Simulation summary

With DD-PBE0 on HSE06 geometries, we obtain for a Cu_Ge center in Ge (at the measured lattice, charge 0, spin 1/2, about Cs symmetry, nucleus: Ge with 4 Ge at 2.45 to 2.46 Å, 6.17 Å from the atom with the most spin, mean of 2 alike) (remark: probably depends on the cell's size; sensitive to the k-mesh) a Voronoi atomic spin population ρ of 0.027 electrons.
Calculations on the band of the antisymmetric Si-C stretch of CH3 bonded to Si (mixed with the rock of CH3 bonded to Si; skeletal bend at Si bonded to two C, N and O; one mode per cell) at the reacting site after the step O-H* + SiMe3(NC4H8) → O-SiMe2(NC4H8)* + CH4 on α-cristobalite SiO2(101) slab bearing 4.9 single silanols (≡Si-OH) per square nanometer of surface (simulation cell of 1.6 nm²) with r²SCAN+rVV10 (remark: not checked against measurements; the product may have lower forms) yield a surface-normal component of the infrared intensity per cell of 1.8 km/mol.
With HSE06, we obtain for an O atom (bonded to 3 Zr at 2.08 to 2.19 Å; 2.8 Å from the defect's centre; 4.0 Å into the amorphous ZrO2 from the interface) at an O vacancy (charge +2; 5.5 Å into the amorphous ZrO2 from the interface) in a stack of a-ZrO2/a-Al2O3 stack (remark: one small model of the interface; includes a wider rearrangement of the stack) a ground-state intrinsic atomic orbital (IAO) charge on the oxygen atom of -0.84 e.
With ωB97X-D3(BJ), we obtain for gaseous Hf(CH3)3Cp a magnitude of the dipole moment of 1.34 D.
With binary-encounter-Bethe (BEB) theory on G0W0 levels//ωB97X-D3(BJ), we obtain for gaseous Zr(MeCp)2 (name: bis(methylcyclopentadienyl)zirconium) (remark: not checked against measurements) a k_ion (Maxwellian electrons, kBT = 2 eV) of 5.3e-15 m³/s, a k_ion (Maxwellian electrons, kBT = 3 eV) of 2.1e-14 m³/s, a k_ion (Maxwellian electrons, kBT = 5 eV) of 8.5e-14 m³/s and a k_ion (Maxwellian electrons, kBT = 10 eV) of 3.3e-13 m³/s.
Calculations on the aqueous cleavage of the Si-Si bond of SiH2(NH2)-SiH3 (a cluster model of silicon-rich nitride) by water (3 additional explicit water molecules, pure water, associative mechanism) with DLPNO-CCSD(T)/CBS//B3LYP-D4 plus ωB97M-V/SMD solvation (remark: this method missed its lab check) yield a ΔG‡ at 25 °C (maximum rise in G from the reactants or any prior minimum) of 84.5 kJ/mol and a lg(k/s⁻¹) per bond from Eyring theory in pure H2O at 25 °C of -2.0.
With HSE06, we obtain for interstitially incorporated C close to where the SiO2 film meets the 4H-SiC(1-100) substrate (1.2 Å into amorphous SiO2 from interface 2, bonded to 1 C + 3 Si at charge +2 and to 4 Si at charge -2) (remark: one site in one model; includes a wider rearrangement of the stack; the defect moves or rebonds away from this site; not converged with the cell's size; this method missed its lab check) a thermodynamic transition level ε(0/-1) relative to the valence band maximum of amorphous SiO2 of 4.26 eV and a depth of the (0/-1) defect level below the conduction band edge of amorphous SiO2 of 3.22 eV.
With r²SCAN+rVV10, we obtain for a free-standing (111) film of 6 cation layers cut from polar orthorhombic (Pca21) HfO2 (polar axis c, with 1 × (OH⁻ added on the positive face and H⁺ added on the negative face), doped with 1 La for Hf and 1 interstitial H per 45 Å² cell, dopants in the middle layers) (remark: not checked against measurements) a mean change on doping in the bond vectors of cation layer 1, counted from the polarization's positive face of 0.01 Å, a mean change on doping in the bond vectors of cation layer 2, counted from the polarization's positive face of 0.02 Å, a mean change on doping in the bond vectors of cation layer 3, counted from the polarization's positive face of 0.10 Å, a mean change on doping in the bond vectors of cation layer 4, counted from the polarization's positive face of 0.23 Å, a mean change on doping in the bond vectors of cation layer 5, counted from the polarization's positive face of 0.07 Å and a mean change on doping in the bond vectors of cation layer 6, counted from the polarization's positive face of 0.02 Å.